When Ca on Hf's site next to W on Hf's site in monoclinic HfO2 in P21/c (charge +1, spin 1/2, about C1 symmetry, nucleus: W with 7 O at 1.81 to 2.30 Å, part of the defect, 3.76 Å from the atom with the most spin) is calculated with PBEsol on HSE06 geometries (remark: transition-metal guests' couplings missed their lab check; this charge is never the stable one; the PAW potential made test molecules' isotropic parts too large; the isotropic part lacks core polarization), the ¹⁸³W isotropic hyperfine coupling constant is -1.18 MHz.
When the W_Hf-Mg_Hf associate in HfZrO₄ in Pc, #7 (polar orthorhombic phase, Hf and Zr in alternate (001) planes, charge -1, spin 1/2, about C1 symmetry, nucleus: W with 7 O at 1.92 to 2.27 Å, part of the defect and with the most spin) is calculated with DD-PBE0 on HSE06 geometries (remark: transition-metal guests' couplings missed their lab check; much of the isotropic part may be the PAW potential's error; the PAW potential made test molecules' isotropic parts too large; the orbital term is left out, and may be large; the isotropic part lacks core polarization), the ¹⁸³W isotropic hyperfine coupling constant is -195 MHz.